DFT results

1. Ru3Ir (R-3m): DFT (r2SCAN) volume per atom 13.7 A^3/atom
2. Hf5Nb7TeS5 (P4mm): DFT (r2SCAN) magnetization M 0.00 μB/atom
3. Bi₂CdO₂F₄ (I4mm, #107): r2SCAN+rVV10 volume per atom 15.0 A^3/atom
4. tin oxide Sn₃O₄ (P2₁/c, #14): r2SCAN+rVV10 volume per atom 16.1 A^3/atom